Computed values

yttrium iron chromium silicide (YFeCrSi2) (space group I-4m2, no. 119) by PBEsol → formation energy per atom -0.59 eV atom⁻¹
ScGe2TaO8 (space group I-4m2) by vdW-DF2 → formation energy per atom -2.56 eV atom⁻¹